Calculated properties

Formula  Symmetry  Theory  Result
ordered Hg₀.₂₅Zn₀.₇₅S  P4̄3m  EV93  average ε_∞ 5.931; directionally averaged long-wavelength refractive index 2.435; Δn (n_e − n_o) 0.000
MgHf₂O₅  Cmcm  r2SCAN  average ε_∞ 3.561; directionally averaged long-wavelength refractive index 1.887